Simulation summary

According to r2SCAN, Ca4SnSiO8 (space group Cmmm, No. 65) (remark: doubtful) has a harmonic mean of the directional hole effective masses of 1.434 m_e.
According to vdW-DF-cx, Lu2AlNbO7 (space group Cm, No. 8) (-0.8% biaxial strain in the (001) plane) (remark: doubtful) has a harmonic mean of the directional hole effective masses of 3.140 m_e.
At the AM05 level, AlPS2Se2 (space group P1, No. 1) (remark: doubtful) shows a harmonic mean of the directional hole effective masses of 0.934 m_e.
At the LDA level, GaSiO3 (space group P-31m, No. 162) shows a harmonic mean of the directional hole effective masses of 0.576 m_e.